At the DFT-LDA level, ordered Cd0.2Zn0.8Te (I-4m2) (+1.5% equibiaxial strain in (001)) shows an energy relative to the unstrained cell of 2.324 meV/atom and a mean in-plane stress, positive in tension of 0.841 GPa.
According to MACE-MPA-0 (machine-learned potential), Pt2PdNiSi4 (Pm) (+2.4% equibiaxial strain in (100)) has an energy relative to the unstrained cell of 12.90 meV/atom and a mean in-plane stress, positive in tension of 5.742 GPa.
At the DFT (PBE) level, CaF2 (Fm-3m) (+1% uniaxial strain along [001]) shows an energy relative to the unstrained cell of 0.408 meV/atom and a uniaxial stress, positive in tension of 1.353 GPa.
At the PET-OMat-S (machine-learned potential) level, LiBeAs (P4/nmm) (uniaxial strain ∥ [100]: -1%) shows an energy relative to the unstrained cell of 0.716 meV/atom and a uniaxial stress, positive in tension of -1.569 GPa.
According to DFT (PBEsol), a freestanding sheet of RuNiCl6 (-0.5% in-plane biaxial strain) has an energy relative to the unstrained cell of 0.599 meV/atom and a mean in-plane stress, positive in tension of -0.307 N/m.
According to MEAM (force field), 4H-SiC (+3% equibiaxial strain in (0001), other strain components zero) has an energy relative to the unstrained cell of 35.94 meV/atom and a mean in-plane stress, positive in tension of 17.53 GPa.
At the MACE-MPA-0+D3(BJ) (machine-learned potential) level, HgO (P3_221) (+1.5% equibiaxial strain in (0001), other strain components zero) shows an energy relative to the unstrained cell of 1.827 meV/atom and a mean in-plane stress, positive in tension of 1.099 GPa.
At the MACE-MPA-0 (machine-learned potential) level, OsFeNi6 (C2/m) (+1.5% equibiaxial strain in (001)) shows an energy relative to the unstrained cell of 5.923 meV/atom and a mean in-plane stress, positive in tension of 5.312 GPa.